r2SCAN run on LaMn₄Si₂ (Cmmm) finished: ΔEf = -0.4 eV per atom
r2SCAN run on Sr₂Pt₃ (Immm) finished: Pt–Pt nearest-neighbor distance = 2.68 Å, distance between the nearest strontium and platinum atoms = 3.11 Å